Calculated properties

Task: estimate the r2SCAN+rVV10 result for GaSn2Cl5 (I4/mcm).
Answer: net magnetic moment μ 0.0 μ_B/atom

Q: What does r2SCAN+U give for Cs3Mn2As2F13 (C2/m)?
A: The net magnetic moment μ is 0.0 μ_B/atom.

Task: estimate the r2SCAN+rVV10 result for K<sub>2</sub>Sr<sub>2</sub>NF<sub>3</sub> (R-3m, rhombohedral).
Answer: net magnetic moment μ 0.0 μ_B/atom

Q: What does r2SCAN+rVV10 give for cesium hydride (CsH) (I4<sub>1</sub>/amd, tetragonal) (no spin)?
A: The crystallographic density D<sub>x</sub> is 3.74 g/cm³ and the E<sub>coh</sub> per atom is 1.75 eV per atom.
Experimentally, CsH (Fm-3m) has a cohesive energy of 82.7 kcal/mol (298 K). Experimentally, CsH (rock salt, Fm-3m) has a density of 3.42 g/cm³ (direct determination).

Q: What does HSE06 give for K<sub>2</sub>Na<sub>4</sub>(O<sub>2</sub>)<sub>3</sub> (P-6m2, hexagonal)?
A: The computed electronic band gap is 3.5 eV.

Q: What does r2SCAN+rVV10 give for Cs<sub>6</sub>AgSbTe (Imm2, orthorhombic)?
A: The net magnetic moment μ is 0.0 μ_B/atom.

Task: estimate the PBE result for UPdP (P6<sub>3</sub>/mmc, hexagonal).
Answer: crystallographic density D<sub>x</sub> 10.90 g/cm³, formation energy with respect to competing phases 74 meV atom⁻¹, E<sub>coh</sub> per atom 5.20 eV per atom and N(E<sub>F</sub>) 1.58 per eV per atom

Q: What does HSE06 give for Sr<sub>2</sub>CdUO<sub>6</sub> (P2<sub>1</sub>/c, monoclinic)?
A: The computed electronic band gap is 3.9 eV.

Task: estimate the r2SCAN result for YCo<sub>2</sub>NiZn<sub>2</sub> (P6/mmm, hexagonal).
Answer: highest magnetic moment on any atom 1.82 Bohr magnetons, μ<sub>0M</sub> 0.00 T, Fermi-level spin polarization magnitude 0.0 % and energetic preference for ferromagnetism over the lowest-lying alternative ordering -7 meV per magnetic atom

Q: What does PBE give for TlBeF<sub>3</sub> (Pm-3m, cubic)?
A: The cell volume per atom is 12 Å3/atom.

Task: estimate the HSE06 result for AgInSn<sub>2</sub>S<sub>6</sub> (C2/m, monoclinic).
Answer: cell volume per atom 24 Å3/atom

Task: estimate the r2SCAN+rVV10 result for CsNbS3 (Cmc21).
Answer: net magnetic moment μ 0.0 μ_B/atom

Q: What does r2SCAN give for ZnBeSe<sub>2</sub> (P6<sub>3</sub>mc, hexagonal)?
A: The ΔE<sub>f</sub> is -0.8 eV per atom.

Task: estimate the r2SCAN result for LuB<sub>2</sub>O<sub>4</sub>F (Amm2, orthorhombic).
Answer: net magnetic moment μ 0.0 μ_B/atom

Q: What does r2SCAN give for potassium ferrite (KFeO<sub>2</sub>) (R-3m, rhombohedral)?
A: The crystallographic density D<sub>x</sub> is 4.24 g/cm³, the formation energy with respect to competing phases is 184 meV atom⁻¹ and the E<sub>coh</sub> per atom is 4.42 eV per atom.

Q: What does r2SCAN give for CsRbSe<sub>3</sub> (Cmc2<sub>1</sub>, orthorhombic)?
A: The net magnetic moment μ is 0.0 μ_B/atom.

Q: What does r2SCAN+rVV10 give for Pb<sub>2</sub>MgF<sub>6</sub> (P2<sub>1</sub>, monoclinic)?
A: The ΔE<sub>f</sub> is -3.0 eV per atom.

Q: What does r2SCAN give for ZrTa<sub>2</sub>ReOs<sub>2</sub> (Pmma, orthorhombic)?
A: The crystallographic density D<sub>x</sub> is 17.10 g/cm³, the formation energy with respect to competing phases is 31 meV atom⁻¹, the E<sub>coh</sub> per atom is 8.04 eV per atom and the N(E<sub>F</sub>) is 0.44 per eV per atom.

Task: estimate the r2SCAN result for Pd2Tl (P63/mmc).
Answer: ΔE<sub>f</sub> -0.2 eV per atom

Task: estimate the r2SCAN result for Ag2ZnMnO4 (P2/m).
Answer: highest magnetic moment on any atom 2.55 Bohr magnetons, μ<sub>0M</sub> 0.00 T and energetic preference for ferromagnetism over the lowest-lying alternative ordering -4 meV per magnetic atom

Q: What does r2SCAN+rVV10 give for LiTl2VBr6 (C2/m)?
A: The net magnetic moment μ is 0.0 μ_B/atom.

Q: What does DD-r2SCANH give for BePO<sub>2</sub>F<sub>3</sub> (I2<sub>1</sub>2<sub>1</sub>2<sub>1</sub>, orthorhombic)?
A: The E<sub>g</sub>^dir − E<sub>g</sub> (DD-r2SCANH) is 0.05 eV.

Task: estimate the r2SCAN result for RbZn<sub>4</sub>GaAs<sub>4</sub> (I-4m2, tetragonal).
Answer: ΔE<sub>f</sub> -0.3 eV per atom

Q: What does r2SCAN give for ScOsIr<sub>2</sub> (P4/mmm, tetragonal)?
A: The bulk modulus B<sub>0</sub> is 269 GPa.